DFT results

We ran r2SCAN meta-GGA on cubic Ge₇C (P-43m, no. 215) ((111)-plane biaxial strain: +1.6%) and found that its electronic DOS in a window of about ±0.2 eV centered on the Fermi energy is 0.073 states/eV per atom, its E(ε) − E(0) is 5.899 meV atom⁻¹ and its ⟨σ_∥⟩ (tension positive) is 3.010 GPa.
We ran HSE06 hybrid DFT on monoclinic SmAg₂Zn (C2/c, no. 15) and found that its electronic DOS in a window of about ±0.2 eV centered on the Fermi energy is 0.397 states/eV per atom, its DOS spin polarization near E_F is 15.51 % and its maximum local spin moment is 5.864 μ_B.
When HfIr7 (Fm-3m) is calculated with WC, the electronic DOS in a window of about ±0.2 eV centered on the Fermi energy is 0.747 states/eV per atom.
When rhombohedral Ta₅CN₄ (R-3m, no. 166) is calculated with DFT (PBEsol), the electronic DOS in a window of about ±0.2 eV centered on the Fermi energy is 0.372 states/eV per atom.
We ran PBEsol+SOC on tetragonal AmO₂ (P4₂/mnm, no. 136) (remark: doubtful) and found that its electronic DOS in a window of about ±0.2 eV centered on the Fermi energy is 0.930 states/eV per atom.
When Cu3CS4 (I-42m) (+1% uniaxial strain along [001]) is calculated with DFT (PBEsol) (remark: doubtful: the average over energy may be far from the value at the Fermi level itself, and can even change the other way), the electronic DOS in a window of about ±0.2 eV centered on the Fermi energy is 0.614 states/eV per atom.
When orthorhombic WRu₃ (Imm2, no. 44) is calculated with WC, the electronic DOS in a window of about ±0.2 eV centered on the Fermi energy is 0.822 states/eV per atom and the average band velocity magnitude at E_F is 4.798 10⁵ m/s.
When monoclinic Zr₄Pt₂NiPd (Pm, no. 6) ((001)-plane biaxial strain: -0.8%) is calculated with r2SCAN meta-GGA, the electronic DOS in a window of about ±0.2 eV centered on the Fermi energy is 0.711 states/eV per atom, the E(ε) − E(0) is 1.262 meV atom⁻¹ and the ⟨σ_∥⟩ (tension positive) is -1.235 GPa.